RuMoSr2Ba2O8 [No. 38], (001) biaxial strain, ε = +2%
functional: PBE
longest distance from Mo to its first shell of neighbours: 2.050 Å
strain normal to the (001) plane: -1.300 %

MoTiHf2Si4 [No. 47], under an applied pressure of 4 GPa
functional: r2SCAN
longest distance from Mo to its first shell of neighbours: 2.898 Å
change in volume: -2.805 %

WMoSi4 [C2/m], +3% uniaxial strain along [001]
functional: PBEsol
longest distance from Mo to its first shell of neighbours: 2.622 Å
mean transverse strain: -0.569 %

W5Mo2 [Fmmm], +3% biaxial strain in the (001) plane
functional: PBE
longest distance from Mo to its first shell of neighbours: 2.834 Å
strain normal to the (001) plane: -2.481 %

MoWS2Se2 [No. 6], (001) biaxial strain, ε = +2%
functional: r2SCAN+D3(BJ)
longest distance from Mo to its first shell of neighbours: 2.547 Å
strain normal to the (001) plane: -0.790 %

W2MoN3 [Amm2], +1% biaxial strain in the (001) plane
functional: r2SCAN
longest distance from Mo to its first shell of neighbours: 2.229 Å
strain normal to the (001) plane: -0.672 %

MoW2Si6 [No. 21], (100) biaxial strain, ε = -1.6%
functional: r2SCAN
longest distance from Mo to its first shell of neighbours: 2.638 Å
strain normal to the (100) plane: 0.803 %

MoW3O12 [No. 8], uniaxial strain ε = -1.2% along [100]
functional: r2SCAN
longest distance from Mo to its first shell of neighbours: 1.786 Å
mean transverse strain: 0.446 %

ZrWMo2N4 [P2/m], at 3 GPa
functional: r2SCAN
longest distance from Mo to its first shell of neighbours: 2.222 Å
change in volume: -0.878 %

Mo2W2NbTa [No. 38], (100) biaxial strain, ε = -1.6%
functional: PBEsol
longest distance from Mo to its first shell of neighbours: 3.216 Å
strain normal to the (100) plane: 1.279 %

MoReN2O2 [No. 7], under an applied pressure of 6 GPa
functional: PBE
longest distance from Mo to its first shell of neighbours: 2.132 Å
change in volume: -2.127 %

MoW3S8 [Imm2]
functional: PBE+D3(BJ)
longest distance from Mo to its first shell of neighbours: 2.406 Å

MoTiSi4 [No. 38]
functional: PBE
longest distance from Mo to its first shell of neighbours: 2.966 Å

Mo4Ta3Ti [No. 35], (010) biaxial strain, ε = +1%
functional: r2SCAN
longest distance from Mo to its first shell of neighbours: 3.239 Å
strain normal to the (010) plane: -1.264 %

Pt8MoHf [No. 2], uniaxial strain ε = +1.2% along [001]
functional: PBEsol
longest distance from Mo to its first shell of neighbours: 2.803 Å
mean transverse strain: -0.387 %

IrMoGe2 [No. 4], (001) biaxial strain, ε = -1.6%
functional: r2SCAN
longest distance from Mo to its first shell of neighbours: 3.129 Å

MoW2NbS8 [No. 25]
functional: PBE+D3(BJ)
longest distance from Mo to its first shell of neighbours: 2.416 Å

Mo2TiZrSi4 [No. 25], uniaxial strain ε = -1% along [001]
functional: r2SCAN
longest distance from Mo to its first shell of neighbours: 2.598 Å
mean transverse strain: 0.285 %

Mo3WS3Te5 [No. 6], (001) biaxial strain, ε = -0.8%
functional: rev-vdW-DF2
longest distance from Mo to its first shell of neighbours: 2.743 Å
strain normal to the (001) plane: 0.408 %

Ti3MoN2 [Imm2], -3% biaxial strain in the (001) plane
functional: PBE
longest distance from Mo to its first shell of neighbours: 2.089 Å
strain normal to the (001) plane: 2.395 %

MoW2O9 [No. 65], uniaxial strain ε = -2% along [100]
functional: PBE
longest distance from Mo to its first shell of neighbours: 1.916 Å
mean transverse strain: 0.272 %

WMo3Te8 [Imm2], -1.5% uniaxial strain along [100]
functional: rev-vdW-DF2
longest distance from Mo to its first shell of neighbours: 2.737 Å
mean transverse strain: 0.306 %

WMoO6 [P21/m], +3% biaxial strain in the (001) plane
functional: PBE
longest distance from Mo to its first shell of neighbours: 1.926 Å
strain normal to the (001) plane: -2.220 %

Al4NbMo [No. 3], under an applied pressure of 10 GPa
functional: PBE
longest distance from Mo to its first shell of neighbours: 3.092 Å
change in volume: -6.515 %

WMo [Cmmm], +4.5% biaxial strain in the (010) plane
functional: LDA
longest distance from Mo to its first shell of neighbours: 2.835 Å
strain normal to the (010) plane: -3.813 %

Mo2Ti2ZrN5 [No. 12], (001) biaxial strain, ε = -3%
functional: PBE
longest distance from Mo to its first shell of neighbours: 2.338 Å
strain normal to the (001) plane: 2.277 %

AgMo [No. 65], (001) biaxial strain, ε = -1.6%
functional: PBEsol
longest distance from Mo to its first shell of neighbours: 3.348 Å
strain normal to the (001) plane: 1.431 %

Mo2WTaP4 [No. 25], (001) biaxial strain, ε = +1.6%
functional: r2SCAN
longest distance from Mo to its first shell of neighbours: 2.495 Å
strain normal to the (001) plane: -1.226 %

TiWMoHfO8 [No. 47], (100) biaxial strain, ε = -2%
functional: PBE
longest distance from Mo to its first shell of neighbours: 2.043 Å
strain normal to the (100) plane: 2.953 %

CrMo3N4 [No. 12], uniaxial strain ε = +0.5% along [0001]
functional: PBEsol
longest distance from Mo to its first shell of neighbours: 2.160 Å
mean transverse strain: -0.147 %

Ru5Mo3 [No. 25], (001) biaxial strain, ε = +1.5%
functional: r2SCAN
longest distance from Mo to its first shell of neighbours: 2.831 Å
strain normal to the (001) plane: -1.250 %

beta-MoTe2, (001) biaxial strain, ε = +3%
functional: PBE+D3(BJ)
longest distance from Mo to its first shell of neighbours: 2.983 Å
strain normal to the (001) plane: -2.591 %